Compound & Space group & Method & Result \\
\hline
barium zirconium sulfide Ba$_{2}$Zr$_{3}$S$_{8}$ & #12 & r2SCAN+rVV10 & electron m* (∥ b) 0.54 mₑ; conduction-band effective mass at 6° from the normal to the (001) plane 1.6 mₑ; electron effective mass at 6° from the a axis 2.1 mₑ \\
C$_{15}$H$_{17}$N$_{3}$O$_{3}$ & #2 & r2SCAN+rVV10 & effective mass of conduction electrons along a direction inclined 7° to the reciprocal lattice vector a* 18 mₑ; electron effective mass m$_{e}$* (15° off the b-axis) 36 mₑ \\
silver scandium neptunium selenide Ag$_{2}$Sc$_{2}$NpSe$_{6}$ & #12 & r2SCAN+rVV10 & electron m* (∥ b) 3.2 mₑ; effective mass of conduction electrons along a direction inclined 3° to the reciprocal lattice vector a* 6.1 mₑ; conduction-band effective mass at 3° from the c axis 17 mₑ \\
Ni(NO3)2·4H2O & P-1 & r2SCAN+U+rVV10 & electron mass 7° off the [110] direction 2.8 mₑ; electron mass 26° off the [1$\bar{1}$0] direction 9.0 mₑ; conduction-band effective mass at 6° from the normal to the (001) plane 13 mₑ \\
barium lead fluoride Ba$_{4}$PbF$_{10}$ & #139 & r2SCAN & m$_{e}$* (∥ ab) 0.58 mₑ; electron effective mass along [001] 20 mₑ \\
ordered Hg$_{0.5}$Zn$_{0.5}$S & #115 & r2SCAN & m$_{e}$* (∥ ab) 0.12 mₑ; electron effective mass along [001] 0.14 mₑ \\
sodium promethium chromium oxide NaPmCr$_{2}$O$_{8}$ & #119 & r2SCAN & m$_{e}$* (∥ ab) 1.2 mₑ; electron effective mass along [001] 1.2 mₑ \\
Ba6Bi2Al12O27 & R3 & r2SCAN & m$_{e}$* (∥ ab) 3.7 mₑ; electron effective mass along [001] 1.0 mₑ \\